Computed values

MGGAC run on HgZn2Te3 (space group Imm2) finished: hole mass (harmonic mean over directions) = 0.291 m_e
MACE-MPA-0 (machine-learned potential) run on In2BNP2 (space group Cm, monoclinic), -2.25% uniaxial strain along [001] (remark: without LO-TO splitting) finished: highest zone-center phonon = 657 cm-1
r²SCAN+D4 run on LuAuSSe (space group R-3m, rhombohedral) finished: formation energy = -1.22 eV/atom
DFT-LDA run on PbZn3S3Te (space group P3m1, trigonal) finished: calculated band gap = 0.22 eV
r2SCAN meta-GGA run on NbRh (space group P2/m) finished: density of states within about 0.2 eV of the Fermi level = 0.977 states/eV per atom
r2SCAN meta-GGA run on Sc3Ir2Zn (space group P4/mmm, tetragonal) finished: Drude plasma energy (mean over directions) = 3.769 eV, Drude plasma energy (in the basal plane) = 3.485 eV, Drude plasma energy (along c) = 4.281 eV, resistivity times mean free path, ρλ (mean over directions) = 21.56 10⁻¹⁶ Ω m², resistivity times mean free path, ρλ (in the basal plane) = 24.59 10⁻¹⁶ Ω m², resistivity times mean free path, ρλ (along c) = 17.30 10⁻¹⁶ Ω m²
DFT-LDA run on VMnGa (space group I4mm, tetragonal), -1.5% uniaxial strain along [001] (remark: without LO-TO splitting) finished: highest zone-center phonon = 353 cm-1
PET-OMat-S+D3(BJ) (machine-learned potential) run on Mg2Cd2Se2TeS (space group P1, triclinic) (remark: without LO-TO splitting) finished: highest zone-center phonon = 334 cm-1